[r²SCAN] GaN, boron-phosphorus pair (B_Ga–P_N), charge 0, Cs symmetry, atom: the defect's B, with 3 N and 1 P as neighbours: on-site force constant (stiffest axis, with all other atoms held) = 23.0 eV/Å², on-site force constant (middle axis, with all other atoms held) = 15.3 eV/Å², on-site force constant (softest axis, with all other atoms held) = 14.6 eV/Å²
[r²SCAN] 4H-SiC, boron-beryllium pair (B_Si–Be_Si), 4H polytype, charge -1, C1 symmetry, atom: the defect's Be, with 3 C as neighbours: on-site force constant (stiffest axis, with all other atoms held) = 14.3 eV/Å², on-site force constant (middle axis, with all other atoms held) = 13.6 eV/Å², on-site force constant (softest axis, with all other atoms held) = 7.10 eV/Å²
[r²SCAN] Ge, carbon-nitrogen pair (C_Ge–N_Ge), at the measured lattice, charge 0, C3v symmetry, atom: the defect's C, with 3 Ge as neighbours (remark: the cell may be too small): on-site force constant (stiffest axis, with all other atoms held) = 16.0 eV/Å², on-site force constant (middle axis, with all other atoms held) = 16.0 eV/Å², on-site force constant (softest axis, with all other atoms held) = 4.13 eV/Å²